{"formula": "α-cristobalite SiO2(101) with 4.9 single silanols per nm²", "case": "band of the O-H stretch of weakly hydrogen-bonded OH bonded to Si and Zn (one mode per cell) at the reacting site after the step Zn-O-H* + Hf(NMe2)4 → Zn-O-Hf(NMe2)3* + HNMe2 (earlier: ZnMe2 binds at O-H and loses Me as CH4, then H2O replaces the grafted group's Me with OH, releasing CH4), 1.6 nm² cell", "xc": "PBEsol", "remark": "the product may have lower forms", "bond length averaged over the stretching bonds [Å]": 0.987}